transition-state theory on optB88-vdW//r2SCAN+rVV10 (no better than guessing on published processes) gives the initial uptake of Hf(NO3)4 with no inhibitor on bare (001)-oriented C54 TiSi<sub>2</sub> compared to amorphous SiO<sub>2</sub> having 4.1 OH sites per square nanometer (10 Pa precursor partial pressure) (remark: r2SCAN+rVV10 missed its lab check on sticking probabilities; first steps on ideal surfaces, not a film's selectivity; one patch of a glass that a learned potential made; the limits are for a further step that takes 1 s or no time; the slab has a lower form; this approach missed its lab check on selectivity; uptake on TiSi2(001) may be too high) a lower limit of log10 of the uptake rate on TiSi2(001) over that on SiO2 (150 °C) of 0.0 and a upper limit of log10 of the uptake rate on TiSi2(001) over that on SiO2 (150 °C) of 1.5.